According to SG4, Pt8Cu3AgGa4 (Immm) (remark: doubtful: it includes the strain energy of another functional's geometry) has a formation energy of -0.46 eV/atom.

At the vdW-DF3-opt2 level, V3TeSe (Cmcm) (remark: doubtful: it includes the strain energy of another functional's geometry) shows a formation energy of -0.37 eV/atom.

According to HSE06, Hf4ZrCo5 (P4/mmm) (remark: doubtful: it includes the strain energy of another functional's geometry) has a formation energy of -0.50 eV/atom.

According to MACE-MPA-0 (machine-learned potential), Ru4IrCo5 (P3m1) has a formation energy of 0.09 eV/atom.

At the SevenNet-l3i5+D3(BJ) (machine-learned potential) level, a 2D slab of lizardite-1T (Mg3H4Si2O9) (1 layer) shows a formation energy of -2.24 eV/atom.

According to LDA, Mn3Co5 (Pmm2) (remark: doubtful: it includes the strain energy of another functional's geometry) has a formation energy of -0.04 eV/atom.

According to PET-OMat-S (machine-learned potential), ordered CaCu4Sb1.5As0.5 (Amm2) has a formation energy of -0.25 eV/atom.

According to PBEsol, Cd2MgZn3S6 (Pm) has a formation energy of -0.82 eV/atom.